First-principles data

Crystal  Case  Theory  Remark  ΔE_ads (negative means binding) [eV]
MeOH adsorbed on Si(111), with one Cl on each top Si atom  adsorbed without dissociation, 0.87/nm²  ωB97M-V//r²SCAN+rVV10  not checked against measurements  -0.21
MeOH adsorbed on amorphous Al2O3 with 7.2 F per nm²  coverage 0.90 per nm², intact  RPBE-D3//r²SCAN+rVV10  not checked against measurements; one small patch, and a learned potential made the glass; the surface is metastable, as it has a lower form  -1.34
SiMe3Cl adsorbed on amorphous SiO2 with 4.1 OH per nm²  coverage 0.69 per nm², intact  r²SCAN+rVV10  this method missed its lab check; one small patch, and a learned potential made the glass; the surface is metastable, as it has a lower form  -0.83
iPrOH adsorbed on chlorinated monoclinic HfO2(-111), with 2.3 terminal Cl and 6.9 bridging Cl per nm²  adsorbed without dissociation, 0.76/nm²  rev-vdW-DF2//r²SCAN+rVV10  not checked against measurements  -0.53